Calculated properties

Calculations on aluminum on the gallium site in ordered Ga<sub>0.5</sub>Al<sub>0.5</sub>Sb [R3m] (at the allowed chemical potentials that minimize its formation energy) with r2SCAN+rVV10 with HSE06 band edges yield a defect formation energy with E<sub>F</sub> halfway between the VBM and CBM of 0.03 eV.